compound; space group; case; method; remark; result
ScB3N4; P-6m2; in the AlB3N4 lattice; r2SCAN+rVV10; -; DOS within ~0.2 eV of EF 0.152 states/eV per atom
ZrTaTi2Si4; Pmmm; biaxially strained by -3.6% in the (100) plane; PET-OMAD-S (machine-learned potential); -; "strain energy 20.02 meV per atom; average in-plane normal stress (+ tensile, − compressive) -5.659 GPa"
Hf2Si2SeS; P4mm; +1% uniaxial strain along [001]; rev-vdW-DF2; -; "strain energy 0.495 meV per atom; axial stress under uniaxial loading (tensile positive) 0.955 GPa"
Na2O; Fm-3m; +2.4% uniaxial strain along [111], other dimensions held; PBE; without LO-TO splitting; highest Γ-point phonon frequency 264 cm⁻¹